Simulation summary

At the r2SCAN level, InGa3P2As2 in P3m1 shows a density of 4.873 g/cm³, a mean distance to the nearest neighbour of 2.421 Å, a lattice constant a of 3.989 Å, a lattice constant c of 13.25 Å and a mean distance from the P site to its 4 nearest neighbours of 2.410 Å.